compound, method, closest Cu-Cu approach [Å]
Σ31 (651)[-111] symmetric tilt grain boundary in fcc Cu, r2SCAN meta-GGA, 2.26